Simulation summary

1. Al$_4$HfZr$_2$C$_6$ in R$\bar{3}$m: PET-OMAD-S (machine-learned potential) formation energy -0.5 eV per atom
2. CaIrP, slab cut parallel to the (100) plane, roughly 8 angstroms thick, using the ordered phase's crystallographic axes, outermost calcium atoms replaced by strontium: HISS calculated band gap 0.0 eV